Calculated properties

Compound, Case, Functional, Remark, Result
N diffusion along the Cu(111)/Ti(0001) coincidence interface, "matched at 4:3 surface cells, rotated by 30°, Ti strained by -0.6% and -0.6%", RPBE, "the same calculation in r2SCAN missed its lab check; an idealized interface; metastable, as the host can rebuild around the defect; the defect probably lies lower away from the interface", segregation energy relative to the most stable site in bulk Cu (negative = favourable) -3.80 eV
F at the Σ27 (115)[1-10] symmetric tilt grain boundary of fcc Cu, 1.0 solute atoms per nm², RPBE, the same calculation in r2SCAN missed its lab check; may depend on the cell's size, "segregation energy at the most favorable segregation site, referenced to the lowest-energy bulk Cu site (negative means segregation is favorable) -0.31 eV"
"diffusion of Ti along the Cu(111)–TaN(0001) coincidence boundary, with N-terminated WC-type TaN", "matched at 4:3 surface cells, rotated by 30°, TaN strained by -0.6% and -0.6%", RPBE, the same calculation in r2SCAN missed its lab check; an idealized interface; may depend on the cell's width, segregation energy relative to the most stable site in bulk Cu (negative = favourable) -3.11 eV